First-principles data

r²SCAN gives Ba2EuTaO6 in R-3 an other spins edge below the valence band top of 0.73 eV and an other spins edge above the conduction band bottom of 3.05 eV.

r²SCAN+rVV10 predicts that C24H24Cl6Cu2N4O8 in P-1 has an electrons per atom (filled shells, C 2p) of 2.6, a band centre from the valence band top (filled shells, C 2p) of -5.70 eV, an electrons per atom (filled shells, O 2p) of 4.7, a band centre from the valence band top (filled shells, O 2p) of -4.34 eV, an electrons per atom (filled shells, Cl 3p) of 5.1 and a band centre from the valence band top (filled shells, Cl 3p) of -3.78 eV.

r²SCAN gives GdFe5P3 in Pnma a field gradient Vzz (Gd) of -3.14 ×10²¹ V/m², a field gradient's asymmetry (Gd) of 0.59, a quadrupole coupling size (Gd) of 96.5 MHz and a highest NQR line (Gd) of 50.9 MHz.

r²SCAN+rVV10 shifted to the HSE06 gap predicts that C3H9ClN4O7 in P-1 has an onset of direct absorption at 1 per μm of 3.90 eV, a theoretical onset above band gap of 0.04 eV, an onset of direct absorption at 10 per μm of 5.14 eV, a direct absorption at 589 nm of 0.00 per μm and an efficiency of an ideal solar cell 0.5 μm thick by direct absorption of 0.1 %.

r²SCAN+U gives Ca2NiRuO6 in C2/m a field gradient Vzz (Ca) of -2.47 ×10²¹ V/m², a field gradient's asymmetry (Ca) of 0.47, a quadrupole coupling size (Ca) of 2.43 MHz, a highest NQR line (Ca) of 0.510 MHz, a field gradient Vzz (Ni) of 0.37 ×10²¹ V/m² and a field gradient's asymmetry (Ni) of 0.72.

r²SCAN shifted to the HSE06 gap gives Na2LiCrH6 in Fm-3m an onset of direct absorption at 10 per μm of 5.77 eV, a direct absorption at 589 nm of 0.00 per μm and an efficiency of an ideal solar cell 0.5 μm thick by direct absorption of 0.0 %.

r²SCAN predicts that PdAgAl2 in P4/mmm has a permittivity at 633 nm (ε1) of -0.57 and a permittivity at 633 nm (ε2) of 20.

r²SCAN gives Li2Pt2Zn3Al in P-4m2 an absorption of a small sphere in water (400 to 700 nm) of 37 μm²/μm³ and an absorption of a small sphere in water (700 to 1350 nm) of 1.6 μm²/μm³.